Relaxed structures from a DFT study of these cases:
- bulk wurtzite ZnO; stress-free
- bulk tetragonal MoSi2; stress-free
- a shorted capacitor of wurtzite ZnO (0001) between MoSi2(110) electrodes; 8 cation planes thick, tetragonal MoSi2 strained to fit the film, abrupt single-domain model

They can include metastable forms, forms that only their symmetry keeps from distorting, and reference structures, such as a clean host or a free molecule. Many lattices were held, and may come from another functional. Learned potentials proposed many of the starting structures, and made any amorphous part.

A periodic stack of film and electrode (20 Mo, 56 O, 40 Si and 56 Zn atoms), relaxed in r2SCAN+rVV10 with its third lattice vector free:
172
Lattice="-1.6136 8.3847 0 -8.0682 2.7949 0 -2.2295 2.3144 33.0953" pbc="T T T"
Zn -7.987 8.385 0.008
Zn -4.731 8.3 0.182
Zn -1.821 2.824 0.258
O -6.442 5.64 1.839
O -4.866 2.817 1.854
O -3.209 5.594 1.873
O -9.682 11.189 1.938
O -8.013 8.391 1.95
O -1.624 2.813 2.142
O -4.815 8.408 2.081
Zn -6.46 3.779 2.539
Zn -3.297 3.771 2.618
Zn -8.015 6.54 2.623
Zn -4.819 6.491 2.592
Zn -1.6 6.513 2.558
Zn -6.447 9.384 2.621
Zn -1.561 0.923 2.697
O -6.451 3.749 4.51
O -1.604 6.529 4.529
O -1.598 0.937 4.638
O -3.243 3.752 4.572
O -8.051 6.536 4.578
O -4.837 6.522 4.553
O -6.452 9.347 4.575
Zn -4.854 2.824 5.221
Zn -1.617 2.824 5.207
Zn -6.446 5.593 5.22
Zn -3.214 5.617 5.216
Zn -8.064 8.403 5.211
Zn -4.848 8.387 5.212
Zn -9.648 11.178 5.212
O -4.838 2.811 7.176
O -1.608 2.81 7.173
O -6.447 5.597 7.176
O -3.217 5.605 7.173
O -8.06 8.397 7.171
O -4.837 8.392 7.175
O -9.664 11.184 7.172
Zn -1.603 0.94 7.806
Zn -6.449 3.738 7.829
Zn -3.22 3.739 7.819
Zn -8.063 6.534 7.817
Zn -4.834 6.532 7.821
Zn -9.671 9.324 7.826
Zn -6.446 9.329 7.818
O -6.445 3.736 9.785
O -3.218 3.735 9.779
O -8.059 6.533 9.778
O -4.832 6.53 9.78
O -9.673 9.325 9.785
O -6.445 9.328 9.777
O -3.217 9.323 9.772
Zn -4.831 2.805 10.426
Zn -1.603 2.802 10.42
Zn -6.446 5.6 10.423
Zn -3.219 5.597 10.425
Zn -8.055 8.396 10.425
Zn -4.833 8.395 10.42
Zn -9.673 11.19 10.427
O -4.83 2.803 12.385
O -1.602 2.799 12.383
O -6.447 5.596 12.382
O -3.22 5.598 12.385
O -8.053 8.397 12.386
O -4.837 8.389 12.381
O -9.659 11.19 12.388
Zn -6.432 3.74 13.041
Zn -3.218 3.733 13.026
Zn -8.056 6.533 13.022
Zn -4.838 6.527 13.03
Zn -9.672 9.323 13.022
Zn -6.441 9.33 13.041
Zn -3.218 9.313 13.013
O -3.21 3.731 14.986
O -6.42 3.752 15.008
O -8.058 6.542 14.982
O -4.848 6.514 14.992
O -9.678 9.322 14.983
O -6.438 9.342 15.005
O -3.218 9.291 14.971
Zn -1.595 2.777 15.58
Zn -3.225 5.595 15.624
Zn -8.057 8.405 15.635
Zn -4.836 8.377 15.639
Zn -9.652 11.189 15.598
Zn -4.812 2.813 15.683
Zn -6.465 5.614 15.671
O -1.578 2.69 17.527
O -3.228 5.586 17.59
O -6.541 5.651 17.645
O -4.835 8.325 17.593
O -8.086 8.443 17.589
O -9.589 11.196 17.565
O -4.775 2.862 17.651
Zn -3.077 3.717 18.302
Zn -6.407 3.796 18.28
Zn -4.858 6.477 18.334
Zn -8.207 6.589 18.329
Zn -3.181 9.213 18.268
Zn -6.425 9.329 18.349
Zn -9.713 9.352 18.256
Si -3.991 10.075 20.588
Si -7.201 7.334 20.672
Si -3.933 3.54 20.803
Si -3.17 5.923 20.77
Si -4.763 7.748 20.822
Mo -10.374 11.049 20.826
Mo -5.595 5.421 20.885
Mo -9.609 6.834 20.885
Si -8.782 9.156 20.851
Si -7.927 11.468 20.92
Si -8.028 5 20.993
Mo -6.366 9.601 21.023
Si -4.77 4.506 23.14
Si -2.343 4.967 23.119
Si -6.381 6.36 23.114
Si -3.155 9.159 23.079
Si -9.607 10.091 23.145
Mo -3.151 2.646 23.186
Mo -7.194 4.028 23.19
Si -8.817 5.912 23.166
Mo -3.951 6.829 23.161
Mo -7.996 8.221 23.195
Si -5.568 8.689 23.172
Si -7.18 10.548 23.189
Si -7.184 7.287 25.446
Si -3.965 3.571 25.462
Si -7.994 4.961 25.473
Mo -5.572 5.426 25.462
Si -3.153 5.888 25.459
Mo -9.609 6.832 25.473
Si -4.765 7.752 25.461
Si -8.804 9.154 25.457
Mo -6.384 9.619 25.475
Si -3.962 10.091 25.454
Mo -10.413 11.019 25.457
Si -7.985 11.483 25.486
Mo -3.154 2.632 27.722
Mo -7.181 4.035 27.734
Mo -3.966 6.838 27.718
Si -5.593 8.707 27.749
Si -11.221 11.951 27.744
Si -8.809 5.899 27.764
Si -6.351 6.332 27.754
Mo -7.998 8.217 27.755
Si -9.623 10.1 27.753
Si -4.744 4.487 27.913
Si -10.441 7.758 27.866
Si -7.186 10.574 27.881
Si -7.141 7.226 29.941
Si -4.781 7.748 29.911
Si -8.9 9.184 29.896
Si -4.072 10.116 29.927
Si -7.891 4.918 29.952
Mo -10.484 11.051 30.02
Mo -5.466 5.439 30.135
Mo -9.527 6.768 30.086
Mo -6.47 9.565 30.113
Si -8.054 11.516 30.693
Si -3.947 3.493 30.796
Si -2.951 5.894 30.78
O -8.804 6.163 32.335
O -5.507 5.995 32.416
O -3.687 8.836 32.436
O -6.95 8.919 32.377
O -8.502 11.567 32.418
O -3.842 3.33 32.543
O -10.549 8.804 32.481
Zn -8.631 8 32.939
Zn -7.191 5.192 32.96
Zn -5.356 7.901 32.954
Zn -11.859 13.466 33.064
